Calculated properties

[DFT-PBEsol] Co3Cu5 [R-3m] (remark: the magnetic order is undecided): maximum on-site magnetic moment = 1.68 Bohr magnetons, saturation magnetisation μ_0M_s = 0.00 T, modulus of the electron spin polarization P(EF) = 0.00 %, energy change from FM to the most stable non-FM ordering = -1 meV per magnetic atom
[r2SCAN+U+rVV10] CaCuO2 [Cmmm]: ρ_calc = 4.85 g/cm³, E_hull (compound itself excluded from the hull) = 55 meV/atom
[r2SCAN+rVV10] ScGeS3 [R-3]: atomic volume = 21.7 Å3/atom
[DFT-r2SCAN] PtAlNbO6 [Pnc2]: formation energy from the elements = -2.20 eV atom⁻¹
[DFT-r2SCAN] Sc3O4 [P2/c]: formation energy from the elements = -3.54 eV atom⁻¹
[DFT-HSE06] Rb2SnO3 (rubidium stannate) [Cmcm]: formation energy from the elements = -1.57 eV atom⁻¹
[DFT-r2SCAN] Ru7Si8 [R3]: net magnetic moment μ = 0.00 μB/atom
[DFT-HSE06] Ra2SiO4 [Pnma], species: SiO2, start: crystal: energy to release solid SiO2 = 2.83 eV per formula unit of SiO₂, first-step weight loss due to SiO2 release = 11 %